First-principles data

PBEsol predicts that SrPbH2O2ClBr (P3m1) (+1.6% uniaxial strain along [11-20]) has a volume of 19.0 Å³ per atom.

PBEsol predicts that tetragonal Mn3Pd4In (I4/mmm, #139) (at 2 GPa) (remark: not the ground state) has a calculated band gap of 0.00 eV.

SG4 predicts that Ca2Au5Al2 (P4/mmm) (remark: doubtful) has a density of states within about 0.2 eV of the Fermi level of 0.410 states/eV per atom.

rev-vdW-DF2 predicts that InBrF (C2/m) has a volume of 25.6 Å³ per atom.

LAK gives tetragonal Pt4NiCu5 (P4/mmm, #123) (-1% biaxial strain in the (001) plane) (remark: doubtful) a density of states within about 0.2 eV of the Fermi level of 0.807 states/eV per atom, a spin polarisation near the Fermi level of -32.78 % and a largest spin moment on one atom of 0.727 μB.

HSE06 gives orthorhombic Mg8SeTe7 (Fmm2, #42) (+0.75% biaxial strain in the (100) plane) a calculated smallest direct gap of 3.059 eV, a hole mass (harmonic mean over directions) of 0.701 m_e, an energy relative to the unstrained cell of 0.724 meV/atom and a mean in-plane stress, positive in tension of 0.483 GPa.

LDA gives tetragonal MnFeHfGe2 (I-4m2, #119) a volume of 14.1 Å³ per atom.

rev-vdW-DF2 predicts that monoclinic TeSe2 (P21, #4) has a calculated smallest direct gap of 0.869 eV.

BLYP gives ZnSnBr6 (R-3) an elastic constant C13 of 14.45 GPa, an elastic constant C33 of 42.16 GPa, an elastic constant C44 of 11.84 GPa, a Poisson's ratio (Hill average) of 0.270, a longitudinal speed of sound in a polycrystal of 2.628 km/s and a transverse speed of sound in a polycrystal of 1.476 km/s.

r²SCAN gives tetragonal TaW4Cr4 (I4/mmm, #139) (-2% biaxial strain in the (001) plane) a strain normal to the (001) plane of 1.596 %.

PBEsol gives KAg3CdC6N6 (P312) a lowest optical phonon at the zone centre (negative if imaginary) of 33.96 cm⁻¹.

r²SCAN gives monoclinic HfTi2Si3 (C2, #5) a lattice constant a of 8.114 Å, a lattice constant b of 9.520 Å, a lattice constant c of 5.113 Å, a density of 6.386 g/cm³, a mean distance to the nearest neighbour of 2.489 Å and a β of the conventional cell of 109.3 °.

r²SCAN predicts that hexagonal SrBr2 (P63/mmc, #194) has an energy of formation of -2.37 eV per atom. In the lab, SrBr2 (P4/n) shows a formation enthalpy of -715.9 kJ/mol (298 K).

HSE06 gives TaWNiAl5 (Pmm2) (remark: without LO-TO splitting) a top optical phonon of 410 cm⁻¹.

PBEsol predicts that SrCo2Al9 (P6/mmm) has a volume of 17.2 Å³ per atom.

PET-OMat-S (machine-learned potential) gives Pb4MnSe2Te3 (I4mm) (remark: not the ground state) a volume of 31.5 Å³ per atom.